Calculated properties

Crystal; Symmetry; System; Method; Remark; Result
carbon; Fd3̄m; Fe at a substitutional site, charge 0; r²SCAN; "such values missed their lab check; one k-point can split like atoms by about 0.3 eV"; "initial-state chemical shift of the C 1s binding energy with respect to the defect-free host, averaged over 4 atoms located 1.7 Å from the center of the defect -1.02 eV; initial-state chemical shift of the C 1s binding energy with respect to the defect-free host, averaged over 11 atoms located 2.6 Å from the center of the defect -0.02 eV; initial-state chemical shift of the C 1s binding energy with respect to the defect-free host, averaged over 4 atoms located 3.0 Å from the center of the defect 0.05 eV"
4H-silicon carbide; -; defect pair of a Ti substitutional on Si and a F substitutional on C, 4H polytype, charge +1, on the C site with 4 Si at 1.88 to 1.90 Å and the Si site with 4 C at 1.88 to 1.89 Å; r²SCAN; such values missed their lab check; "defect-induced change in the 1s binding energy of one carbon atom 2.3 Å from the center of the defect (initial-state model, relative to the perfect crystal) 0.11 eV; initial-state chemical shift of the Si 2p binding energy with respect to the defect-free host, averaged over 2 atoms located 2.4 Å from the center of the defect 1.57 eV; defect-induced change in the 2p binding energy of one silicon atom 2.5 Å from the center of the defect (initial-state model, relative to the perfect crystal) -0.23 eV; initial-state chemical shift of the C 1s binding energy with respect to the defect-free host, averaged over 2 atoms located 2.7 Å from the center of the defect 0.12 eV; average initial-state C 1s core-level shift (CLS, binding-energy scale) from pristine bulk for 2 atoms in the shell 3.1 Å from the defect center, lower in value of the shell's 2 environments 0.47 eV; average initial-state C 1s core-level shift (CLS, binding-energy scale) from pristine bulk for 2 atoms in the shell 3.1 Å from the defect center, higher in value of the shell's 2 environments 0.94 eV"